DFT results

With r²SCAN on HSE06 geometries, we obtain for a hafnium-on-lanthanum substitution complexed with a hafnium-on-lanthanum substitution in A-type lanthanum oxide (charge +1, spin 1/2, about C1 symmetry, nucleus: La with 7 O at 2.40 to 2.85 Å, 5.08 Å from the atom with the most spin) (remark: this charge is never the stable one; the isotropic part lacks core polarization) an isotropic ¹³⁹La hyperfine coupling a of -11.6 MHz and an axial ¹³⁹La hyperfine coupling b (A∥ = a + 2b) of 3.21 MHz.